Computed values

crystal; space group; case; functional; remark; resistivity ρ at 300 K [μΩ-cm]
Zr5Cd; P4/mmm; -; GGA-PBEsol; -; 58.6
LuTiN2; R-3m; -; GGA-PBEsol; -; 15.7
PtNi3Si2; P4mm; -; GGA-PBEsol; -; 17.5
VWCN; P3m1; -0.8% uniaxial strain parallel to [11-20]; GGA-PBEsol; doubtful; 21.4
Ba2InSn3; Cm; -; GGA-PBEsol; -; 131.4
Ta4Co3; P6/mmm; -; GGA-PBEsol; -; 32.4
PtNiCuAl3; P3m1; under uniaxial strain of +2.4% in the [1-100] direction, other dimensions fixed; r2SCAN meta-GGA; -; 10.4
HfB; Cmcm; in the unit cell of NbB; GGA-PBEsol; -; 15.6
Sr2CaAg; P4mm; -; GGA-PBEsol; -; 21.3
TiIr; Cmmm; -; GGA-PBEsol; -; 25.6
CuNiSn; P4/nmm; -; GGA-PBEsol; -; 8.2
Nb2WTaC4; Cm; -; GGA-PBEsol; -; 69.5